Simulation summary

r2SCAN meta-GGA run on InGaZnO₄ with an amorphous structure, O atom (bonded to 1 Ga and 2 Zn; 2.84 Å from the defect) at interstitial H (charge -1; as H on metal; nearest metals Ga at 1.6 Å, In at 2.1 Å, In at 2.7 Å, Zn at 3.3 Å and In at 3.4 Å) (remark: such values missed their lab check; a learned potential made the glass; usually not the lowest form at this charge) finished: oxygen-17 quadrupolar coupling C_Q = 5.36 MHz, η (EFG) = 0.25